Computed values

[DFT-r2SCAN] Tm3Ir (Pnma, No. 62): C11 = 113 GPa, C12 = 52.4 GPa, C13 = 62.6 GPa, C22 = 87.8 GPa, C23 = 58.4 GPa, C33 = 107 GPa
[DFT-r2SCAN] Pa2O4Se (R-3m): Se 4p PDOS per atom integrated over occupied states = 4.4, mean energy of the filled selenium 4p states measured from the valence band edge = -1.73 eV
[DFT-r2SCAN] Au5Ge (Cmmm, No. 65) (remark: elastically unstable): C11 = 161 GPa, C12 = 130 GPa, C13 = 88.8 GPa, C22 = 209 GPa, C23 = 119 GPa, C33 = 152 GPa
[DFT-r2SCAN] Rh2PdB2 (Cc, No. 9): Im ε_inter at ħω = 3 eV = 13, Im ε_inter at ħω = 5 eV = 11
[DFT-r2SCAN] Y4Ir13Si9 (Pmmn, No. 59): shear modulus G = 96.6 GPa, E-modulus = 253 GPa, Poisson's ratio = 0.31, mass density = 12.6 g/cc, modulus of hydrostatic compression = 224 GPa, universal anisotropy = 0.02
[DFT-r2SCAN] Zr3CoIr (C2/m), 193Ir Mössbauer spectrum: isomeric shift of iridium referred to Ir metal = 2.10 mm/s
[DFT-r2SCAN] Pd2Cu (I4/mmm, No. 139): Pd 4d PDOS per atom integrated over occupied states = 9.4, normalized first moment of the occupied Pd 4d projected density of states about E_F = -2.47 eV, Cu 3d PDOS per atom integrated over occupied states = 9.8, normalized first moment of the occupied Cu 3d projected density of states about E_F = -2.05 eV
[DFT-r2SCAN] Ba2Mg3Pd2 (C2/m): ρ × λ (worst axis) = 27.2 ×10⁻¹⁶ Ω m²